## InAlPSb (space group R3m), (11-20) surface, 8.5 Å film
DFT (PBEsol) results
surface formation energy: 0.6 J/m²